{"compound": "α-CaGe2", "system": "(10-11) facet", "method": "DFT-r2SCAN", "γ_surf [J/m^2]": 0.85}